bare Mo(110) versus amorphous SiO2 with 4.1 OH per nm², initial uptake of MoCl5 after the inhibitor 1,3-dimethylimidazol-2-ylidene (100 Pa; a full layer wherever it stays), precursor at 10 Pa
functional: transition-state theory on optB88-vdW//r²SCAN+rVV10 (no better than guessing on published processes)
remark: r2SCAN+rVV10 missed its lab check on sticking probabilities; first steps on ideal surfaces, not a film's selectivity; one patch of a glass that a learned potential made; the slab has a lower form; this approach missed its lab check on selectivity; uptake on Mo(110) may be too high; uptake on SiO2 may be too low
decadic logarithm of the uptake rate ratio r(Mo(110))/r(SiO<sub>2</sub>) at 250 °C: 0.0
decadic logarithm of the uptake rate ratio r(Mo(110))/r(SiO<sub>2</sub>) at 400 °C: 0.4